First-principles data

1. Sn3Si5C3Ge5 (space group Pm), neutral silicon vacancy (V_Si) (site 2 of 5), 32-atom host supercell: hybrid DFT (HSE06) density of states within about 0.4 eV of the Fermi level 0.126 states/eV per atom